DFT results

When a neutral Ga vacancy (site 1 of 4) in Ga7Al3 (P-1) (30-atom cell) is calculated with DFT-HSE06, the average DOS within approximately ±0.4 eV of the Fermi level is 0.352 states/eV per atom.
When the (010) surface plane of TiV₄Cr (C2/m, monoclinic) (film thickness 10.4 Å) is calculated with SCAN+rVV10, the calculated bandgap is 0.0 eV.
We ran DFT-r2SCAN on the (001) surface of TiVGe (P4/nmm) (14.0 Å film) and found that its average DOS within approximately ±0.2 eV of the Fermi level is 0.727 states/eV per atom, its spin polarization ratio near the Fermi energy is 33.50 % and its maximum spin magnetic moment on a single atom is 0.860 μ_B.
We ran DFT-HSE06 on a lead substitutional on iridium (PbIr) in A15 Mo₃Ir (25% Pb-doped) and found that its average DOS within approximately ±0.4 eV of the Fermi level is 0.690 states/eV per atom.
We ran DFT (LDA) on an indium substitutional on tungsten (InW) in TiW₂NbSe₈ (P6̄m2, hexagonal) (25% In-doped) and found that its average DOS within approximately ±0.4 eV of the Fermi level is 0.426 states/eV per atom.
When Ir4AgRh2 (Amm2) is calculated with BEEF-vdW (remark: doubtful: it includes the strain energy of another functional's geometry), the formation energy referenced to the I4/mmm phases of Ir₄Rh₃ and Ir₄Ag₃ is 110.6 meV atom⁻¹.
When Nb₂RuAl₃ (P6₃/mmc, hexagonal) is calculated with MACE-MPA-0 (machine-learned potential), the atomic volume is 16 Å³ per atom.
When a neutral Sb vacancy (next to 4 Ga) in InGa3Sb4 (Pmm2) (32-atom cell, from the pure elements) is calculated with DFT-PBEsol, the defect formation energy is 3.1 eV.
When Hf₂FePdSb₂ (I4̄2d, tetragonal) is calculated with r2SCAN+rVV10, the me* is 0.90 m_0.
We ran DFT-PBEsol on Fe₇InCN (F4̄3m, cubic) and found that its bulk modulus is 242 GPa.
We ran DFT-r2SCAN on the (010) surface of Au4Al (Cmmm) (4.9 Å film) and found that its surface energy is 1.0 J m-2.
When BaCuAs (P213) is calculated with DFT-HSE06, the formation enthalpy is -0.9 eV/atom.